amorphous InGaZnO4 with a low mass density of 5.24 g cm⁻³, O atom (neighbours Ga at 1.89 Å (which has 4 O), In at 2.25 Å (5 O), In at 2.29 Å (5 O), In at 2.36 Å (5 O); 2.66 Å from the defect) at an O vacancy (charge +2; the missing O was bonded to 1 In, 1 Ga and 1 Zn; nearest metals In at 2.2 Å, Zn at 2.7 Å, Ga at 2.8 Å, Zn at 3.0 Å and Zn at 3.2 Å); HSE06 on r2SCAN geometries (remark: such values missed their lab check; a learned potential made the glass); quadrupole coupling C_Q of ¹⁷O -4.55 MHz; field-gradient asymmetry η 0.75